DFT results

At the DFT-PBEsol level, YScInN$_{3}$ (P3m1) shows a lowest optical phonon at the zone centre (negative if imaginary) of 104.2 cm⁻¹.
According to DFT-r2SCAN, Pt$_{2}$Al$_{3}$ (P$\bar{3}$m1) has a lowest optical phonon at the zone centre (negative if imaginary) of 112.3 cm⁻¹.
According to DFT-PBE, LaYAl2O6 (Imm2) has a lowest optical phonon at the zone centre (negative if imaginary) of 18.38 cm⁻¹, a mean electronic relative permittivity of 4.443 and a long-wavelength refractive index (mean over directions) of 2.108.
According to PET-OMat-S (machine-learned potential), Al₂LuYO₆ (I4̄2m) has a lowest optical phonon at the zone centre (negative if imaginary) of -197.3 cm⁻¹.
According to rigid-ion Morse (force field), Sr$_{2}$ZrSnO$_{6}$ (I4/m) has a lowest optical phonon at the zone centre (negative if imaginary) of -45.29 cm⁻¹.
At the PET-MAD-S 1.6 (machine-learned potential) level, K$_{6}$NCl$_{3}$ (Fm$\bar{3}$m) shows a lowest optical phonon at the zone centre (negative if imaginary) of -78.87 cm⁻¹.
According to DFT-PBE, Sc$_{3}$AlO$_{6}$ (R3) has a lowest optical phonon at the zone centre (negative if imaginary) of 206.6 cm⁻¹.
According to DFT-PBE, SnHgSe$_{2}$ (R$\bar{3}$m) has a lowest optical phonon at the zone centre (negative if imaginary) of 57.44 cm⁻¹.
At the DFT-PBEsol level, ordered Cd$_{0.5}$Zn$_{0.5}$S$_{0.5}$Se$_{0.5}$ (P3m1) (uniaxially strained by -0.8% along [0001]) shows a lowest optical phonon at the zone centre (negative if imaginary) of 42.53 cm⁻¹.
According to rev-vdW-DF2, CsGeCl$_{3}$ (Pm$\bar{3}$m) (at the lattice parameters of CsGeBr$_{3}$) has a lowest optical phonon at the zone centre (negative if imaginary) of -170.9 cm⁻¹.
At the DFT (LDA) level, PdAu7 (Fm-3m) shows a lowest optical phonon at the zone centre (negative if imaginary) of 55.07 cm⁻¹.
At the DFT-PBEsol level, ordered Ga$_{0.75}$Al$_{0.25}$P (P3m1) shows a lowest optical phonon at the zone centre (negative if imaginary) of 60.98 cm⁻¹.
At the AM05 level, RuSi$_{2}$ (Fm$\bar{3}$m) shows a lowest optical phonon at the zone centre (negative if imaginary) of 274.2 cm⁻¹.
At the DFT-PBE level, AgIn (P4/mmm) (biaxially strained by -1% in the (100) plane) shows a lowest optical phonon at the zone centre (negative if imaginary) of 70.25 cm⁻¹.
According to DFT-PBE, BaSrZr2O6 (Pmm2) has a lowest optical phonon at the zone centre (negative if imaginary) of 44.75 cm⁻¹.
According to MACE-MPA-0 (machine-learned potential), VTiSi (F$\bar{4}$3m) has a lowest optical phonon at the zone centre (negative if imaginary) of 205.3 cm⁻¹.
At the PET-OMat-S (machine-learned potential) level, CdAl$_{11}$ (Amm2) shows a lowest optical phonon at the zone centre (negative if imaginary) of 47.55 cm⁻¹.
At the MACE-MPA-0 (machine-learned potential) level, CdSnO$_{3}$ (R32) shows a lowest optical phonon at the zone centre (negative if imaginary) of 74.98 cm⁻¹.
At the DFT-PBE level, MoCo$_{2}$Al (P4/mmm) shows a lowest optical phonon at the zone centre (negative if imaginary) of 168.8 cm⁻¹.
At the DFT-PBEsol level, rocksalt ZnO (+1% biaxial (001) strain at constant perpendicular cell length) shows a lowest optical phonon at the zone centre (negative if imaginary) of 202.5 cm⁻¹.
According to MACE-MPA-0 (machine-learned potential), Co2Pd (P-3m1) has a lowest optical phonon at the zone centre (negative if imaginary) of 96.25 cm⁻¹.
At the DFT-PBEsol level, rutile MgF2 (P42/mnm) shows a lowest optical phonon at the zone centre (negative if imaginary) of 83.27 cm⁻¹ and a mean electronic relative permittivity of 1.999. In experiments on it, the electronic permittivity is 1.9 (rutile).
At the GFN1-xTB (tight binding) level, ordered Sn$_{0.5}$Ge$_{0.25}$Si$_{0.25}$ (P3m1) (+1.5% biaxial (0001) strain at constant perpendicular cell length) shows a lowest optical phonon at the zone centre (negative if imaginary) of 31.79 cm⁻¹.
According to PET-MAD-S 1.6+D3(BJ) (machine-learned potential), S (P3$_{2}$21) (uniaxially strained by +1.5% along [1$\bar{1}$00]) has a lowest optical phonon at the zone centre (negative if imaginary) of 115.5 cm⁻¹.